Simulation summary

formula, case, theory, remark, minimum Mo-Al distance [Å], minimum Mo-Cu distance [Å], extra boundary-normal displacement of the grains compared with the clean boundary (positive = expansion) [Å]
Mo substituting for Cu at the (211) twin boundary in θ-CuAl2, 2.71 solute atoms per nm², r²SCAN, may include another fault beside the boundary, 2.46, 2.51, 0.06